DFT results

Calculations on AlN (-0.8% biaxial strain parallel to (11-20)) with DFT-r2SCAN yield an energy relative to the unstrained cell of 1.919 meV/atom and a mean in-plane stress, positive in tension of -3.450 GPa.
Calculations on ZrMgTeO6 (No. 149) (+1% biaxial strain parallel to (11-20)) with DFT-PBEsol yield an energy relative to the unstrained cell of 1.271 meV/atom and a mean in-plane stress, positive in tension of 1.645 GPa.
Calculations on AlGa3PSb3 (No. 8) (-1% biaxial strain parallel to (010)) with r²SCAN+D4 yield an energy relative to the unstrained cell of 2.238 meV/atom and a mean in-plane stress, positive in tension of -1.378 GPa.
Calculations on rh-In2O3 (-1.5% biaxial strain parallel to (11-20)) with DFT-PBEsol yield an energy relative to the unstrained cell of 4.370 meV/atom and a mean in-plane stress, positive in tension of -3.712 GPa.
Calculations on GaSc2N3 (No. 139) (under biaxial strain of +2% in the (001) plane, other dimensions fixed) with DFT-PBEsol yield an energy relative to the unstrained cell of 11.49 meV/atom and a mean in-plane stress, positive in tension of 8.566 GPa.
Calculations on Zn2Cd2MgO5 (No. 160) (-2% biaxial strain parallel to (10-10)) with DFT-r2SCAN yield an energy relative to the unstrained cell of 5.650 meV/atom and a mean in-plane stress, positive in tension of -3.320 GPa.
With Stillinger-Weber (force field), we obtain for Zn4HgTe5 (No. 119) (shear strain of +2.4% between the [100] and [001] directions) an energy relative to the unstrained cell of 1.096 meV/atom and a shear stress of 0.509 GPa.
With DFT-r2SCAN, we obtain for HgMgSe2 (Pmc21) (+3.6% biaxial strain in the (001) plane, other dimensions held) an energy relative to the unstrained cell of 23.36 meV/atom and a mean in-plane stress, positive in tension of 3.459 GPa.
Calculations on hexagonal LiO (P63/mmc) (-0.8% biaxial strain in the (10-10) plane) with DFT-PBEsol yield an energy relative to the unstrained cell of 0.640 meV/atom and a mean in-plane stress, positive in tension of -1.459 GPa.
Calculations on GaInAsP (No. 115) (uniaxially strained by +1.5% along [001]) with DFT-r2SCAN yield an energy relative to the unstrained cell of 1.280 meV/atom and a uniaxial stress, positive in tension of 1.148 GPa.
Calculations on SiO2 (No. 72) (uniaxially strained by -2.4% along [100]) with Tersoff (force field) yield an energy relative to the unstrained cell of 1.725 meV/atom and a uniaxial stress, positive in tension of -1.560 GPa.
With PET-OMAD-S (machine-learned potential), we obtain for Ge3Se4O2 (P1) (-1.2% biaxial strain in the (010) plane) an energy relative to the unstrained cell of 1.317 meV/atom and a mean in-plane stress, positive in tension of -0.747 GPa.
Calculations on ZnMg5O6 (No. 187) (under biaxial strain of +2% in the (11-20) plane, other dimensions fixed) with DFT-r2SCAN yield an energy relative to the unstrained cell of 7.849 meV/atom and a mean in-plane stress, positive in tension of 5.931 GPa.
With optB88-vdW, we obtain for Al2CuAgTe4 (No. 82) (under biaxial strain of +3% in the (100) plane, other dimensions fixed) an energy relative to the unstrained cell of 15.75 meV/atom and a mean in-plane stress, positive in tension of 2.596 GPa.
Calculations on SrBi2O6 (P-31m) (+1.5% biaxial strain in the (10-10) plane) with PET-MAD-S 1.6 (machine-learned potential) yield an energy relative to the unstrained cell of 3.085 meV/atom and a mean in-plane stress, positive in tension of 2.002 GPa.
Calculations on Ca5SrO6 (No. 12) (-0.5% biaxial strain parallel to (001)) with DFT-r2SCAN yield an energy relative to the unstrained cell of 0.534 meV/atom and a mean in-plane stress, positive in tension of -1.198 GPa.